According to DFT-PBEsol, Co2C in P-31m has a formation energy of 0.05 eV/atom. In experiments on Co2C (Pnnm), the formation enthalpy is 16.8 kJ/mol (298 K).
At the r²SCAN+D3(BJ) level, V2Se5 in #59 shows a formation energy of -0.40 eV/atom.
At the DFT (r2SCAN) level, W5CoRu5Pt in #44 (on the lattice of Nb5CoRu5Pt) shows a density of states within about 0.4 eV of the Fermi level of 0.843 states/eV per atom, a spin polarisation near the Fermi level of 1.25 % and a largest spin moment on one atom of 1.816 μB.
According to DFT (LDA), hexagonal boron nitride (-2.4% uniaxial strain along [1-100]) has a calculated band gap of 3.45 eV. Measurements on unstrained BN (hexagonal, P63/mmc) find a band gap of 6.0 eV.
At the DFT-PBEsol level, CeScNi2Bi2 in #115 (remark: doubtful) shows a density of states within about 0.2 eV of the Fermi level of 1.297 states/eV per atom.
At the MACE-MPA-0+D3(BJ) (machine-learned potential) level, Li9NSe3 in Pm-3m shows a longitudinal speed of sound in a polycrystal of 6.012 km/s, a transverse speed of sound in a polycrystal of 3.706 km/s and an elastic Debye temperature of 516.3 K.
At the DFT (r2SCAN) level, SrPdP in #194 shows a density of states within about 0.2 eV of the Fermi level of 0.529 states/eV per atom, a shear modulus (Hill average) of 36.66 GPa, a Young's modulus (Hill average) of 95.58 GPa, an elastic constant C11 of 156.8 GPa, an elastic constant C12 of 88.28 GPa and an elastic constant C13 of 39.31 GPa.
At the DFT (r2SCAN) level, Ac2CrAlO6 in P4/mmm (remark: not the ground state) shows a volume of 11.9 Å³/atom.